| Crystal | Symmetry | Case | Functional | Remark | Result |
|---|---|---|---|---|---|
| OH⁻ attack on SiH(SiH3)(OH)-H (a cluster representing silicon) with Si–H cleavage in water | - | 1 M etchant, 3 more waters treated explicitly, associative channel | LC-ωPBE-D3(BJ)/SMD//B3LYP-D4 | this method missed its lab check; the change with temperature is unreliable | log₁₀(k_TST/s⁻¹) per bond (80 °C, [etchant] = 1 M) 4.2 |
| hydrogen interstitial defect in a-In-Zn-O, In/Zn = 1/5 | - | charge +1, H bonded to an O whose Zn neighbours lie at 1.95, 2.07, 2.17 Å, next O at 1.63 Å from the H | DFT-r2SCAN | a learned potential made the glass; this method's wavenumbers just missed their lab check | harmonic ν(O-H) 2805 cm-1; O–H bond length 1.011 Å; H Bader charge 0.62 e |
| CH3CH(CH3)OH(ads) → CH3CH(CH3)O(ads) + H(ads) on Mo(110) at a F precoverage of 10.7 nm⁻² | - | surface cell area 1.12 nm² | rev-vdW-DF2 | this method missed its lab check on clean surfaces' barriers; the layer has a lower arrangement that the search missed; the barrier may be too high, as the path starts above the reactants' lowest state | activation energy from the adsorbed reactant 0.82 eV; ETS(covered) − ETS(clean), both relative to the gas phase 0.08 eV |
| ordered Mg0.75Cd0.25Te | P-43m | Ba(Mg) center, alloy with ordered site occupancies | r²SCAN+rVV10 | this charge state isn't settled | r_min(Ba–Te), charge state q = +1 3.26 Å; Ba dopant offset from the lattice site at q = +1 0.53 Å; r_min(Ba–Te), charge state q = 0 3.29 Å; Ba dopant offset from the lattice site at q = 0 0.07 Å |
| initially unpassivated ZrN(100) with iodine adsorbed to an areal density of 7.2 atoms/nm² | - | reaction 1/2 I2(g) → I(surface), 0.84 nm² surface cell | r²SCAN+rVV10 | not checked against measurements | mean energy of reaction for building up this coverage from zero -2.09 eV; average reaction energy from 4.8 per nm² to this coverage -1.26 eV |
| OH- and NH-covered beta-phase Si3N4(0001) (6.0 and 6.0 per nm², respectively) | - | surface O atom (bonded to Si, and to B of the adsorbate; accepting an H bond from N; level with the adsorbate-free surface's top heavy atom) beside intact adsorbed BF3, at a coverage of 0.67/nm² | r²SCAN ΔSCF on r²SCAN+rVV10 geometries | its lab check passed, but had no case like this; the surface is metastable, as it has a lower form; a bond of the surface opens | EB(O 1s) (adsorbate-free surface E_vac = 0, calibrated to one experimental line) 536.88 eV |
| H/Si(100)-(2×1) at 1 ML coverage (one H on each dimerized Si) | - | band of the bend of CH bonded to two C (the 7th highest in wavenumber of 7 such; one mode per cell) at the reacting site after the step Si-H* + CoCp2 → Si-C5H5* + CoH(C5H5), cell area 1.2 nm² | DFT-PBEsol | the product may have lower forms | band position (harmonic approximation) 692 cm-1 |
| lone Ta adatom on 1.5% biaxially compressed Cu(110) | - | - | DFT-PBEsol | not checked against measurements; the adatom is metastable, as it's lower once it enters or rearranges the surface; it may sink or react before it hops; the adatom is partly embedded, or the surface buckles under it | adatom migration barrier for hopping in the most favourable direction 0.229 eV; adatom migration barrier for hopping in the second most favorable direction 2.659 eV; adatom–substrate atom exchange barrier 0.066 eV |
| amorphous Ga-Zn-O with Ga:Zn = 1:5 | - | O atom (bonded to 1 Ga and 3 Zn; 2.88 Å from the defect) at interstitial H (charge -1; as H on metal; nearest metals Zn at 1.8 Å, Zn at 1.8 Å, Zn at 2.6 Å, Zn at 2.8 Å and Zn at 2.8 Å) | DFT-r2SCAN | such values missed their lab check; a learned potential made the glass; usually not the lowest form at this charge | C_Q(¹⁷O) 1.13 MHz; electric field gradient asymmetry parameter 0.83 |
| α-alumina | R-3c | Mo(i) center, charge +1, spin 1/2, about Ci symmetry, nucleus: O with 4 Al at 1.88 to 2.14 Å and 1 Mo at 2.12 Å, 2.12 Å from the atom with the most spin, mean of 2 alike | DFT-HSE06 | - | oxygen-17 hyperfine interaction tensor eigenvalue closest to zero 5.06 MHz; ¹⁷O A-tensor eigenvalue of intermediate magnitude 6.01 MHz; principal component of A(¹⁷O) with the largest absolute value -6.19 MHz; core-polarization contribution to the ¹⁷O isotropic hyperfine coupling constant 1.76 MHz |
| P(ads) on the Si-terminated (021) face of ZrSi2 | - | lattice axes ordered c < a < b, 1.6 P/nm², energetically most favourable site | rev-vdW-DF2 | - | P local vibrational mode (LVM) frequency, lowest of three, host frozen 125 cm-1; intermediate frequency among the three frozen-host vibrational modes of the phosphorus atom 268 cm-1; largest of the three phosphorus vibration frequencies in the rigid-lattice approximation 315 cm-1 |
| indium gallium zinc oxide (ZnInGaO4) | R3m | Ce(In) center, modeled as ordered, q = +1 defects at 1E20/cm³, no phonon scattering by electrons or holes | HSE06 (partly with r²SCAN force constants) + T-matrix and Boltzmann transport | the same calculation in r2SCAN missed its lab check on dopants that give free carriers; the defect's scattering is probably a little low; the real, disordered material conducts heat much less well | mode-averaged phonon-defect scattering rate at ν = 0.5 THz 0.0099 ns⁻¹; mode-averaged phonon-defect scattering rate at ν = 1 THz 0.15 ns⁻¹; mode-averaged phonon-defect scattering rate at ν = 1.5 THz 0.87 ns⁻¹; mode-averaged phonon-defect scattering rate at ν = 2 THz 4.5 ns⁻¹; mode-averaged phonon-defect scattering rate at ν = 3 THz 44 ns⁻¹; mode-averaged phonon-defect scattering rate at ν = 4 THz 51 ns⁻¹ |
| Al(CH3CH(CH2)CH3)I2 adsorbed on Al/Cu-terminated η2-CuAl(001) (axes b < c < a) | - | - | r²SCAN+rVV10//rev-vdW-DF2 | the same calculation in rev-vdW-DF2 missed its lab check on binding energies | harmonic-oscillator adsorption free energy at 10 Pa, 200 °C -1.15 eV; harmonic-oscillator adsorption free energy at 10 Pa, 300 °C -0.86 eV; harmonic-oscillator adsorption free energy at 10 Pa, 400 °C -0.57 eV |
| amorphous oxide with a metal composition of In:Ga:Zn = 2:3:1 | - | O atom (of a hydroxyl; neighbours Ga at 1.90 Å (which has 5 O), In at 2.09 Å (6 O); H at 0.983 Å; 0.98 Å from the defect) at interstitial H (charge +1; as a hydroxyl; nearest metals Ga at 2.5 Å, Ga at 2.6 Å, Ga at 2.6 Å, Zn at 2.7 Å and In at 2.8 Å) | HSE06 on r²SCAN geometries | such values missed their lab check; a learned potential made the glass | C_Q(¹⁷O) 6.78 MHz; electric field gradient asymmetry parameter 0.61 |
| β-gallium oxide | C2/m | Ca(Ga)–v(Ga) complex, at Ga sites with 4 O neighbors (average 1.84 Å) and 4 O neighbors (average 1.84 Å), spin moment 4 μB in the +2 charge state and 3 μB in the +1 charge state, with the +1 charge state in a metastable structure | DFT-HSE06 | it has rearranged away from the named sites; one charge is never the lowest (negative U); the same atoms are lower as another defect; the spin is unsure; the carrier changes its orbital on the way; the host also self-traps holes; from an extrapolated curve; such barriers missed their lab check, and real ones can be far lower | classical hole capture barrier at charge +1 from the configuration coordinate diagram 0.05 eV; hole capture barrier from Marcus theory (initial charge state +1) 0.05 eV |
| Pbcn HfO2 (111) slab in vacuum (5 cation layers) | - | hkl for a 4.9 × 5.7 × 5.2 Å cell, ε_biax = +3%, bare | LDA on r²SCAN+rVV10 geometries | not checked against measurements; it may have no barrier to the lower form; only metastable | surface energy per unit area (mean of both faces, relative to the equally strained crystal) 1.54 J m⁻²; energy relative to the unstrained bulk monoclinic (P21/c) phase 772.1 meV per cation; absolute value of the vacuum-level discontinuity across the film 0.00 eV |